Computed values

| Crystal | Space group | Case | Functional | Remark | Specific surface energy [J m-2] |
|---|---|---|---|---|---|
| Cr2 Ga4 Sc1(101) surface | I4/mmm | 7.8 Å slab | DFT-PBEsol | doubtful | 1.48 |
| B1 Ca3 Ir2(100) surface | C2/c | 9.0 Å slab | DFT-PBEsol | - | 1.17 |
| In6P2As3Sb | P2/m | (110) surface, 3.4 Å film | PET-MAD-S 1.6 (machine-learned potential) | - | 0.67 |
| Ir5 Sc4 Ti1(110) surface | P4/mmm | 4.4 Å slab | r2SCAN+SOC | doubtful: it includes the strain energy of another functional's geometry | 1.89 |
| Ir3 Si1(101) surface | I4/mcm | 8.7 Å slab | SevenNet-l3i5 (machine-learned potential) | - | 1.91 |
| Ce1 Co1 Ge1(100) surface | P4/nmm | 4.1 Å slab | DFT-r2SCAN | doubtful: it includes the strain energy of another functional's geometry | 1.19 |
| Fe1 Hf1 Ni1 Si2(100) surface | I-4m2 | 7.4 Å slab | HISS | doubtful: it includes the strain energy of another functional's geometry | 1.85 |
| Cu1 Ni2(001) surface | C2/c | 10.1 Å slab | DFT-HSE06 | doubtful: it includes the strain energy of another functional's geometry | 1.14 |
| LaTaN2O | P21/m | (010) surface, 3.9 Å film | r2SCAN+D3(BJ)-ATM | - | 1.03 |
| Ba1 Ca8 Sr4(100) surface | C2/m | 6.3 Å slab | DFT-r2SCAN | - | 0.50 |
| Au2 Pd3 Sn2(001) surface | C2/m | 13.0 Å slab | DFT-r2SCAN | - | 0.85 |
| Mg1 Ti1 Zn2(110) surface | Fm-3m | 11.1 Å slab | DFT-r2SCAN | - | 1.31 |
| FeRh4Si2 | R-3m | (10-11) surface, 6.9 Å film | DFT-PBEsol | - | 2.22 |
| Cd3 Mg2 Se2 Te3(010) surface | Cm | 4.5 Å slab | DFT-PBEsol | - | 0.30 |
| Ba1 Ga1 Pd1 Sr1(11-20) surface | R3m | 4.4 Å slab | DFT-PBEsol | - | 0.58 |
| Be1 Te2 Zn1(010) surface | Cm | 10.3 Å slab | HISS | doubtful: it includes the strain energy of another functional's geometry | 0.36 |